Computed values

compound  symmetry  case  functional  remark  electron drift mobility in the photodiode [cm²/(V s)]  μ<sub>p</sub> in the photodiode [cm²/(V s)]
sillenite Bi<sub>12</sub>O<sub>20</sub>Si  -  wavelength: 248, thickness: 2000, diameter: 50, bias: 3, gap: HSE06, bands: semilocal, permittivity: 56  AMSET (on r2SCAN's bands)  with an input set by hand  12.3  5.2
Br<sub>8</sub>CdHg<sub>2</sub>Zn  R3m  wavelength: 355, thickness: 2000, diameter: 50, bias: 3, gap: HSE06, bands: semilocal  AMSET (on r2SCAN's bands)  -  15.4  4.1
NOS<sub>2</sub>Y<sub>3</sub>  C2/m  -  AMSET (on r2SCAN's bands)  -  15.6  16.9
As<sub>2</sub>CaO<sub>6</sub>  P-31m  wavelength: 193, thickness: 2000, diameter: 80, bias: 5, gap: HSE06, bands: semilocal  AMSET (on r2SCAN's bands)  -  64.3  3.0
Ba<sub>8</sub>O<sub>9</sub>Sr  I4/mmm  wavelength: 248, thickness: 2000, diameter: 80, bias: 5, gap: HSE06, bands: semilocal  AMSET (on r2SCAN's bands)  -  26.4  6.4
chalcopyrite CuBSe2  I-42d  wavelength: 412, thickness: 2000, diameter: 80, bias: 5, gap: HSE06, bands: semilocal  AMSET (on r2SCAN's bands)  -  486.0  386.1
FeGeSi  Cmce  wavelength: 940, thickness: 600, diameter: 5, bias: 1.2, gap: HSE06, bands: hse06  AMSET (on HSE06's bands)  -  9.8  970.4
AlO<sub>3</sub>Y  P6<sub>3</sub>cm  wavelength: 193, thickness: 2000, diameter: 50, bias: 3, gap: HSE06, bands: semilocal  AMSET (on r2SCAN's bands)  -  148.4  10.7
MgN<sub>2</sub>Sn  Pbam  wavelength: 470, thickness: 500, diameter: 20, bias: 1.2, gap: HSE06, bands: semilocal  AMSET (on r2SCAN's bands)  -  1293.1  12.0
Al<sub>2</sub>As<sub>3</sub>Tl  Cmc2<sub>1</sub>  wavelength: 630, thickness: 600, diameter: 10, bias: 0.5, gap: HSE06, bands: semilocal  AMSET (on r2SCAN's bands)  -  212.6  90.9
HfN<sub>3</sub>Nb  R-3  wavelength: 355, thickness: 2000, diameter: 80, bias: 5, gap: HSE06, bands: semilocal  AMSET (on r2SCAN's bands)  -  105.4  50.5
AsBeK  P6<sub>3</sub>/mmc  wavelength: 630, thickness: 600, diameter: 10, bias: 0.5, gap: HSE06, bands: semilocal  AMSET (on r2SCAN's bands)  -  51.9  54.0